crystal  symmetry  functional  result
Ta12O29(PO4)  C2  HSE06  calculated bandgap energy 0.00 eV
LaO(OH)  P21/m  r2SCAN  electron m* (∥ b) 0.48 m_e; electron effective mass m_e* at 16° from a 0.61 m_e; effective electron mass at 16° to the ab-plane normal 0.75 m_e
C15H15F2NO3  P-1  r²SCAN+rVV10  mean Bader atomic volume of carbon 8.7 Å³; mean Bader atomic volume of hydrogen 6.3 Å³; mean Bader atomic volume of oxygen 16.6 Å³; mean Bader atomic volume of nitrogen 11.4 Å³; mean Bader atomic volume of fluorine 15.4 Å³
Ca5Pd4Zn  P4/mmm  r2SCAN  ρλ along the worst axis 29.3 ×10⁻¹⁶ Ω m²
RhPdZn6  Fmmm  r2SCAN  plasma energy 6.15 eV; root-mean-square Fermi velocity 7.99 ×10⁵ m/s; resistivity–mean free path product (ρλ) 11.1 ×10⁻¹⁶ Ω m²; lowest free-carrier plasma energy 5.66 eV; ħω_p (max) 6.41 eV; product of bulk resistivity and mean free path (ρ_0λ) along the optimal axis 10.0 ×10⁻¹⁶ Ω m²
EuCO3  Pnma  r2SCAN  elastic constant C11 76.4 GPa; elastic constant C12 36.5 GPa; elastic constant C13 46.7 GPa; elastic constant C22 156 GPa; elastic constant C23 59.9 GPa; elastic constant C33 112 GPa
BiNiV2O8  P-3m1  r²SCAN+U  electron effective mass in the ab plane 16 m_e; electron effective mass m_e* along the c direction 2.3 m_e
Ac2ClF5  Immm  r2SCAN  mean Bader atomic volume of actinium 21.3 Å³; mean Bader atomic volume of chlorine 34.2 Å³; mean Bader atomic volume of fluorine 15.5 Å³
Hf6PtSn2  P-62m  r2SCAN  hafnium 5d occupation number per atom 3.1; band center ε_5d − E_F of occupied Hf states -1.87 eV; platinum 5d occupation number per atom 8.7; band center ε_5d − E_F of occupied Pt states -4.64 eV; tin 5s occupation number per atom 1.3; band center ε_5s − E_F of occupied Sn states -8.14 eV
Ti3NbB4  Amm2  r2SCAN  interband part of Im ε(ω) at a photon energy of 3 eV 17; interband part of Im ε(ω) at a photon energy of 5 eV 9.9
BaIrP  P213  r2SCAN  reflectance at 450 nm 48 %; reflectance at 550 nm 45 %; reflectance at 633 nm 37 %; reflectance at 650 nm 36 %
Y2Cu(SO4)2(TeO3)2  P-1  r2SCAN  pressure coefficient of the band gap dE_g/dP 35.4 meV/GPa; calculated hydrostatic deformation potential of the gap (dE_g/dlnV) -2.03 eV; calculated rate of change of the minimum vertical gap with the natural logarithm of volume -2.05 eV; d ln μ/d ln V of the magnetic moment μ -0.08; bulk modulus 57.4 GPa
Y2SnSe  I41/amd  r²SCAN+rVV10  ρλ along the worst axis 63.0 ×10⁻¹⁶ Ω m²
Ag2CdI4  I-42m  r²SCAN+rVV10  silver 4d occupation number per atom 9.9; occupied Ag 4d band centre relative to the VBM -2.82 eV; cadmium 4d occupation number per atom 10; occupied Cd 4d band centre relative to the VBM -8.29 eV; iodine 5p occupation number per atom 5.5; occupied I 5p band centre relative to the VBM -2.17 eV
Cs2Cu2ThTe4  C2/m  r²SCAN+rVV10  calculated minimum vertical band gap in the presence of SOC 0.58 eV
CsRb3I4  Pm-3m  r²SCAN+rVV10  hull distance 18 meV per atom; atomization energy per atom 2.85 eV atom⁻¹; density 3.66 g cm⁻³; formation enthalpy with spin-orbit coupling -1.701 eV atom⁻¹